First-principles data

a-InGaZnO₄ cooled at a rate of 270 × 10¹² K/s, O atom (bonded to 2 Ga and 1 Zn; to 1 In, 1 Ga and 1 Zn without the defect; 3.92 Å from the defect) at an O vacancy holding one H (charge +1; as H on metal; the missing O was bonded to 1 In, 1 Ga and 2 Zn; nearest metals Zn at 1.6 Å, In at 2.2 Å, Zn at 2.6 Å, Ga at 3.1 Å and In at 3.4 Å) | r2SCAN meta-GGA (remark: such values missed their lab check; a learned potential made the glass; includes a lasting rearrangement of the glass) | oxygen-17 quadrupolar coupling C_Q 4.75 MHz | asymmetry parameter of the nuclear quadrupole interaction 0.79
diamond cubic Si (space group Fd-3m), interstitial N, charge +1 | PBEsol (partly with r2SCAN force constants) + T-matrix (remark: not checked against measurements; from a small supercell, whose images affect the defect strongly; rough, as an atom is too loosely held to be harmonic) | phonon frequency at the scattering resonance 1.9 THz
Al₂La (space group Fd3̄m, no. 227), substitutional Al on the La sublattice paired with a single La vacancy | r2SCAN + transition-state theory with r2SCAN vibrations (remark: this method missed its lab check on diffusion in compounds) | log10 of the defect diffusion coefficient in cm²/s at 300 °C -15.3
MoO₂Br₂ on H/Mo(321) at an H precoverage of 10.8 atoms/nm², slab area 1.11 × 10⁻¹⁴ cm² per cell | rev-vdW-DF2 (remark: this method missed its lab check on clean surfaces; it may split as it lands; a ligand has nearly left the adsorbed molecule; an adsorbed state may be short-lived) | change in adsorbate binding energy from the clean surface (positive = weakened, negative = strengthened) 1.45 eV
bare (001) surface of monoclinic HfO₂, O atom (in C2H3O; bonded to C, and to Hf of the surface) of reacted acetic acid (split into C2H3O (on Hf and O) and OH (on Hf)), areal coverage of 0.95 per square nanometer | r2SCAN ΔSCF on r2SCAN+rVV10 geometries (remark: not checked against measurements; the surface is metastable, as it has a lower form; other products may be lower) | O 1s XPS chemical shift referenced to the O atom bonded to C in the free AcOH molecule -0.05 eV | initial-state part of BE(O 1s) − BE(1s of C-bonded O in AcOH gas) 1.81 eV | final-state contribution to the O 1s core-level shift relative to O bonded to C in gas-phase AcOH -1.86 eV
gas-phase reaction V(iPr)4 → V(iPr)3 + iPr | a collision-limit estimate on PBE0-D3(BJ) (remark: not checked against measurements) | maximum possible log10 k∞ at 200 °C, k∞ in s⁻¹ 0.2 | maximum possible log10 k∞ at 300 °C, k∞ in s⁻¹ 3.6 | maximum possible log10 k∞ at 400 °C, k∞ in s⁻¹ 6.0
amorphous SiO2 with 4.1 OH per nm², C atom (in C2H5; bonded to 3 H and C) of reacted AlEt3 (split into C4H10Al (on O) and C2H5 (on Si)), coverage 0.69 per nm² | r2SCAN ΔSCF on r2SCAN+rVV10 geometries (remark: not checked against measurements; one small patch, and a learned potential made the glass; the surface is metastable, as it has a lower form; other products may be lower) | C 1s core-level shift (CLS) referenced to the C atom with 3 H and one C as neighbors in an isolated triethylaluminum (TEA) molecule -0.56 eV | initial-state part of the C 1s shift (relative to C bonded to 3 H and C in gaseous AlEt3) 0.42 eV | final-state (screening) part of the C 1s shift (relative to C bonded to 3 H and C in gaseous AlEt3) -0.98 eV
bare TiC(100) slab, reaction MoO2Cl2 → MoOCl2* + O*, 1.21 nm² of surface per supercell | optB88-vdW//r2SCAN+rVV10 (remark: not checked against measurements; a structure isn't fully relaxed) | reaction energy to the adsorbed products, relative to the separated reactants -2.12 eV
appearance of H⁺ from gaseous PHF₂ under electron impact (co-products: PF₂ + 2 e⁻) | CCSD(T)//ωB97X-D3(BJ) (remark: not checked against measurements) | minimum energy thermochemically required for the reaction at 0 K 16.78 eV
*AlH₃Cl → *AlH₂Cl + *H on the Al/Co-terminated CoAl(110) facet | RPBE//rev-vdW-DF2 (remark: this method puts whole depositions too far uphill) | energy change of the surface reaction, each species adsorbed on its own -0.93 eV
free-standing (011) slab of polar orthorhombic (Pca21) ZrO₂ with 6 cation layers, polar axis [001], positive face: F⁻ added, negative face: O → F, 1 each per 38 Å² | r2SCAN+rVV10 (remark: not checked against measurements) | eff. coordination no., cation layer 1 from the positive-polarization side 5.5 | eff. coordination no., cation layer 2 from the positive-polarization side 6.5 | eff. coordination no., cation layer 3 from the positive-polarization side 6.8 | eff. coordination no., cation layer 4 from the positive-polarization side 6.6 | eff. coordination no., cation layer 5 from the positive-polarization side 6.8 | eff. coordination no., cation layer 6 from the positive-polarization side 5.2
hydrogen interstitial (H_i) in amorphous In-Ga oxide with In:Ga = 1:1, realization no. 7 of the 180-atom cell | r2SCAN meta-GGA (remark: a learned potential made the glass; the activation energy is too high, to judge by measurements) | long-range migration enthalpy Em from the ground-state site, q = +1 1.67 eV